First-principles data

At the GFN1-xTB (tight binding) level, a neutral native Pt interstitial (Pt(i)) in platinum (27-atom cell, from the pure elements) shows a formation energy of 3.51 eV.
According to LDA, the zinc germanium nitride (11-20) surface (R3m, #160) (9.5 Å film) has an ionization potential of 5.68 eV.
At the SevenNet-l3i5 (machine-learned potential) level, Ga2AlLi2As (P3m1, #156) shows a formation energy of -0.28 eV/atom.
At the optB88-vdW level, the (010) surface of WTiO4 (Cmmm) (6.9 Å film) shows a work function of 5.31 eV.
According to PET-MAD-S 1.6 (machine-learned potential), WZ aluminum arsenide has a formation energy of -0.61 eV/atom. When AlAs (zincblende, F-43m) is measured, the formation enthalpy is -116.3 kJ/mol (300 K).
At the r2SCAN level, Sb substituting for Si (SbSi) (site 4 of 4) in TiSiC2 (P3m1, #156) (1 in 12) shows a lattice constant a of 3.204 Å, a lattice constant c of 21.44 Å, a mean distance from the doped site to its 4 nearest neighbours of 2.112 Å and a change in volume per atom of 1.765 %.
At the r2SCAN level, the Lu2Si3N4O3 (100) surface (P-42_1m, #113) (7.6 Å film) shows an electron affinity of 2.98 eV.
According to PBE, a sheet of ReSTe (P63mc) (1 layer) (remark: doubtful: it includes the strain energy of another functional's geometry) has a formation energy of 0.02 eV/atom.